{"compound": "tetragonal titanium trialuminide (TiAl₃)", "space_group": "I4/mmm, #139", "system": "tantalum diffusion via vacancies, on Al's site, paired with a vacancy of Al, rich limits set by the pure elements or spontaneous vacancies, ignoring other compounds", "method": "optB86b-vdW on r2SCAN geometries", "remark": "the same calculation in r2SCAN missed its lab check; a lower, disordered structure isn't counted; an upper bound; diffusion in real samples may be far faster", "activation energy of diffusion with equilibrium vacancies (Ti-rich) [eV]": 2.84, "activation energy of diffusion with equilibrium vacancies (Al-rich) [eV]": 3.38}
{"compound": "Fe_6 on clean TiN(100)", "system": "unreacted with the surface", "method": "r2SCAN+rVV10", "remark": "this method missed its lab check", "energy of the heaped or upright form less the flat-lying form [eV]": -0.22}
{"compound": "W(CO) + CO dissociation channel of the isolated W(CO)₂ molecule", "method": "CCSD(T)//ωB97X-D3(BJ)", "remark": "not checked against measurements; a ground state's spin is unsure", "bond dissociation energy at 0 K [eV]": 2.09}
{"compound": "bixbyite indium(III) oxide", "space_group": "Ia3̄, #206", "system": "chromium on the indium site, on the In site with 6 O neighbours at a mean 2.19 Å, net spin 1 μB at charge +2 and 2 μB at charge +1", "method": "DD-r2SCAN + one-dimensional multiphonon theory with HSE06 coupling", "remark": "the host also self-traps holes; from an extrapolated curve; the repulsion is overstated; such values missed their lab check badly, and real capture can be far faster", "direct multiphonon capture cross-section at 300 K (hole capture at charge +1) [cm²]": 1.6e-21}
{"compound": "aqueous Si-N acid hydrolysis of Si(OH)₃-NHSi(OH)₃ (SiN cluster model) with H₃O⁺", "system": "3 further explicit waters, etchant at 1 mol/L, associative path", "method": "LC-ωPBE-D3(BJ)/SMD//B3LYP-D4", "remark": "this method missed its lab check", "Gibbs energy of the reactant complex relative to the separated reactants (25 °C) [kJ/mol]": 21.8, "Gibbs energy of the first transition state relative to the separated reactants (Si-O forms, 25 °C) [kJ/mol]": 44.1, "Gibbs energy of the intermediate relative to the separated reactants (adduct, 25 °C) [kJ/mol]": 27.5, "Gibbs energy of the second transition state relative to the separated reactants (Si-N breaks and H transfer, 25 °C) [kJ/mol]": 36.8, "Gibbs energy of the product complex relative to the separated reactants (25 °C) [kJ/mol]": -32.2}
{"compound": "C at the interface of a Σ13 (510)[001] symmetric tilt bicrystal of fcc Cu", "system": "interstitial, 3.07 solute atoms per nm²", "method": "DFT-r2SCAN", "shortest C-Cu distance [Å]": 1.84, "Bader charge of the C solute [e]": -1.08, "expansion normal to the boundary, relative to the clean one [Å]": 0.09}
{"compound": "gas-phase reaction YCp2(SiMe3) → YCp2 + SiMe3", "method": "CCSD(T)//PBE0-D3(BJ)", "remark": "not checked against measurements; the program warned about an electronic state", "bond dissociation enthalpy at 298 K [kJ/mol]": 255.6}
{"compound": "initially clean anatase TiO₂(101) after substitution of 3.4 O atoms per nm², each by 2 Br", "system": "reaction O(surface) + 2 HBr(g) → 2 Br(surface) + H2O(g), 1.16 nm² cell", "method": "rev-vdW-DF2//r2SCAN+rVV10", "remark": "not checked against measurements", "mean reaction energy (from zero up to this coverage) [eV]": -0.76, "mean reaction energy (from 2.6 per nm² up to this coverage) [eV]": -0.18}
{"compound": "Zr", "space_group": "P63/mmc", "system": "Cu on Zr's site", "method": "PBEsol on r2SCAN geometries", "remark": "not checked against measurements", "solution energy (against bulk Cu) [eV]": 0.42}
{"compound": "I-elimination step cyclo[CH(SiI)CHCHCHCH]* → cyclo[CH(Si)CHCHCHCH]* + I* on a NiSi(111) slab with Ni/Si termination", "method": "rev-vdW-DF2", "remark": "not checked against measurements", "reaction energy (each species adsorbed separately) [eV]": -0.63}
{"compound": "bond scission of adsorbed HCHO that gives CH₂* and O* on molybdenum (111)", "method": "harmonic transition-state theory on RPBE//rev-vdW-DF2", "log10 of the forward rate constant in s⁻¹ (200 °C)": 7.4, "log10 of the forward rate constant in s⁻¹ (300 °C)": 8.4, "log10 of the forward rate constant in s⁻¹ (400 °C)": 9.1, "log10 of the backward rate constant in s⁻¹ (300 °C, per site at unit coverages)": 0.5, "log10 of the reaction probability per collision from the gas (300 °C)": 0.0}
{"compound": "Al-W co-doped m-ZrO₂ (P21/c), 12.5 cat% Al and 6.25 cat% W", "system": "stress-free, one quasi-random Zr26Al4W2O64 cell", "method": "DFT-HSE06", "remark": "not checked against measurements", "mean optical permittivity": 4.45}
{"compound": "amorphous InGaO_x (In/Ga = 1/1)", "system": "O atom (bonded to 1 In and 2 Ga at 1.82 to 2.20 Å), defect-free, quenched sample 2", "method": "LAK on r2SCAN geometries", "remark": "such values missed their lab check; a learned potential made the glass", "quadrupole coupling C_Q of ¹⁷O [MHz]": 4.04}
{"compound": "the gas-phase dissociative ionization e⁻ + TiF4(OH2) → TiF3(OH2)⁺ + F + 2 e⁻", "method": "ωB97M-V//ωB97X-D3(BJ)", "remark": "not checked against measurements", "thermochemical threshold energy at 0 K [eV]": 12.93}
{"compound": "amorphous In-Ga-Zn-O (In:Ga:Zn = 2:1:2)", "system": "O atom (bonded to 1 In and 3 Zn; 3.17 Å from the defect) at an O vacancy holding one H (charge -1; as H on metal; the missing O was bonded to 2 In and 2 Zn; nearest metals Zn at 2.0 Å, In at 2.1 Å, In at 2.3 Å, Zn at 2.4 Å and Ga at 2.7 Å)", "method": "DFT-r2SCAN", "remark": "such values missed their lab check; a learned potential made the glass; it may ionize in a larger cell; metals trap two of the electrons, and in HSE06 such forms are almost never as stable as charge +1", "quadrupole coupling C_Q of ¹⁷O [MHz]": 1.47, "field-gradient asymmetry η": 0.50}
{"compound": "V_O + NH complex near the a-SiO₂/a-InGaZnO₄ interface", "system": "5.6 Å into the amorphous SiO2 from interface 1", "method": "DFT-r2SCAN", "remark": "one site in one model; the same calculation in HSE06 missed its lab check", "transition level above valence band of amorphous InGaZnO4 (+1/0) [eV]": 0.46}
{"compound": "amorphous InGaZnO4", "system": "Zn atom (bonded to 4 O; to 5 O without the defect; 2.50 Å from the defect) at an O vacancy holding one H (charge -1; as H on metal; the missing O was bonded to 2 Ga and 1 Zn; nearest metals Ga at 1.9 Å, Zn at 2.5 Å, Ga at 2.9 Å, Ga at 3.1 Å and In at 3.6 Å)", "method": "HSE06 on r2SCAN geometries", "remark": "such values missed their lab check; a learned potential made the glass; metals trap two of the electrons, and in HSE06 such forms are almost never as stable as charge +1; includes a lasting rearrangement of the glass", "quadrupole coupling C_Q of ⁶⁷Zn [MHz]": 22.2}
{"compound": "Nb(110) with 3.3 F/nm² on the terrace", "system": "etch step *NbO + *F → NbOF(g) (the Nb is an adatom, and takes F from the terrace), 1.23 nm² cell", "method": "r2SCAN+rVV10", "Bader charge of the reacting F atom at the transition state [e]": -0.82}
{"compound": "the gas-phase dissociation SiH2(NEt2)2⁺ → SiH(NEt2)2⁺ + H", "method": "ωB97M-V//ωB97X-D3(BJ)", "remark": "not checked against measurements", "dissociation energy at 0 K [eV]": 1.58}
{"compound": "gas-phase dissociative electron attachment e⁻ + BH(NMe3) → B(NMe3) + H⁻", "method": "PBE0-D3(BJ)//ωB97X-D3(BJ)", "remark": "not checked against measurements; a ground state's spin is unsure", "thermochemical threshold energy at 0 K [eV]": 2.88}
{"compound": "cleavage of the GeH(GeH₃)–H bond in gas-phase GeH₂(GeH₃)", "method": "ωB97M-V//ωB97X-D3(BJ)", "remark": "not checked against measurements", "bond dissociation energy at 0 K [eV]": 2.43}
{"compound": "the gas-phase dissociative ionization e⁻ + MgF(OH) → MgF⁺ + OH + 2 e⁻", "method": "PBE0-D3(BJ)//ωB97X-D3(BJ)", "remark": "not checked against measurements", "thermochemical threshold energy at 0 K [eV]": 12.35}
{"compound": "gas-phase reaction SnHCl3 → SnCl3 + H", "method": "a collision-limit estimate on PBE0-D3(BJ)", "remark": "not checked against measurements", "log10 of an upper bound on the high-pressure rate constant in s⁻¹ (200 °C)": -13.8, "log10 of an upper bound on the high-pressure rate constant in s⁻¹ (300 °C)": -8.5, "log10 of an upper bound on the high-pressure rate constant in s⁻¹ (400 °C)": -4.7}
{"compound": "diamond cubic silicon", "system": "technetium in an interstitial position, charge 0, spin 1/2, about D2d symmetry, nucleus: Si with 4 Si at 2.33 to 2.36 Å, 4.78 Å from the atom with the most spin, mean of 4 alike", "method": "DD-PBE0 on HSE06 geometries", "remark": "sensitive to the k-mesh; the isotropic part lacks core polarization", "isotropic ²⁹Si hyperfine coupling a [MHz]": 5.34, "axial ²⁹Si hyperfine coupling b (A∥ = a + 2b) [MHz]": 0.17}
{"compound": "a free-standing (111) film of 5 cation layers cut from polar orthorhombic (Pca21) Hf0.5Zr0.5O2", "system": "polar axis c, Hf and Zr in alternate planes, with 2 H2O taken up on each face per 45 Å² cell", "method": "r2SCAN+rVV10", "remark": "not checked against measurements; includes the effect of the field from its faces' net charge", "excess energy per surface area (mean of both faces, relative to the crystal and free H2O at 0 K) [J/m²]": 0.586, "energy relative to the bulk monoclinic (P21/c) phase and free H2O at 0 K [meV per cation]": 204.6}
{"compound": "gaseous SnH2(OMe2)", "system": "name: (dimethyl ether)dihydridotin", "method": "CCSD(T)//ωB97X-D3(BJ)", "remark": "not checked against measurements", "vertical ionization energy [eV]": 7.93, "adiabatic ionization energy [eV]": 7.35, "adiabatic electron affinity (the anion is in loosely held pieces) [eV]": 0.73, "anion vertical detachment energy (the anion is in loosely held pieces) [eV]": 1.37}
{"compound": "cubic magnesium oxide (MgO)", "space_group": "Fm3̄m, #225", "system": "oxygen-site vacancy next to fluorine on the oxygen site, in the lowest form on its migration path", "method": "DFT-HSE06", "remark": "a rival form or path lies close; not checked against measurements", "relaxation volume (charge +1, Fermi level at the valence band top) [Å³]": 4.4, "relaxation volume (charge +1, Fermi level at the conduction band bottom) [Å³]": 14.7}
{"compound": "polar orthorhombic (Pca21) ZrO₂ with La on 6.25% of the cation sites and compensating vacancies on 1.56% of the O sites", "system": "(111) film at +1% biaxial strain, one quasi-random Zr30La2O63 cell, single domain, axis 1 the long one and 3 along the polarization as counted from fluorite", "method": "r2SCAN+rVV10", "clamped-ion piezoelectric constant e33 [C/m²]": 0.60, "internal-strain part of the piezoelectric constant e33 [C/m²]": -2.15, "clamped-ion elastic constant C33 [GPa]": 399}
{"compound": "an isolated pair of neutral Na and Se atoms", "system": "lowest electronic state found, relative to the separate atoms", "method": "scalar-relativistic r2SCAN", "remark": "not checked against measurements", "interaction energy (1.1 Å apart) [eV]": 39.42, "interaction energy (1.2 Å apart) [eV]": 26.60, "interaction energy (1.3 Å apart) [eV]": 18.27, "interaction energy (1.4 Å apart) [eV]": 12.52, "interaction energy (1.5 Å apart) [eV]": 8.375, "interaction energy (1.6 Å apart) [eV]": 5.306}
{"compound": "amorphous HfO₂ film surface with an areal OH density of 6.7/nm²", "system": "reaction O-H* + Ru(EtCp)2 → O-Ru(EtCp)* + EtCpH (Ru(EtCp)2 = bis(ethylcyclopentadienyl)ruthenium) at a full inhibitor layer of acetylacetone (enol) (bound by Hacac + OH* → C5H7O2* + H2O; 3.3 per nm²), 1.19 nm² cell", "method": "r2SCAN+rVV10", "remark": "a surface atom is drawn up, over an unknown barrier; an unconfirmed saddle; one patch of a glass that a learned potential made", "Bader charge of the reacting O atom at the transition state [e]": -1.18, "Bader charge of the reacting H atom at the transition state [e]": 0.37, "Bader charge of the reacting Ru atom at the transition state [e]": 0.85, "Bader charge of the reacting C atom at the transition state [e]": -0.16}
{"compound": "dissociation of protonated C₂H₇NO in water (C₂H₈NO⁺ ⇌ C₂H₇NO + H⁺)", "system": "ligand, in any protonation state: ethanolamine", "method": "ωB97M-V/C-PCM//B3LYP-D4 with no outer waters and a literature proton hydration energy", "remark": "the same calculation in ωB97M-V/SMD missed its lab check", "pKa at 25 °C": 6.5}
{"compound": "amorphous In-Ga-Zn-O (In:Ga:Zn = 3:1:2)", "system": "O atom (bonded to 2 In and 1 Ga; 3.24 Å from the defect) at an O vacancy holding one H (charge -1; as H on metal; the missing O was bonded to 2 In and 1 Ga; nearest metals In at 2.0 Å, In at 2.3 Å, Ga at 2.4 Å, Ga at 3.0 Å and Zn at 3.5 Å)", "method": "DFT-r2SCAN", "remark": "not checked against measurements; a learned potential made the glass; metals trap two of the electrons, and in HSE06 such forms are almost never as stable as charge +1; without the cell's charged background, about 0.2 eV higher per unit of positive charge; with the core hole its sign may differ", "initial-state O 1s binding-energy shift (relative to its element's mean in the defect-free film) [eV]": -0.01, "initial-state O 1s binding-energy shift (relative to the same atom without the defect) [eV]": -0.09}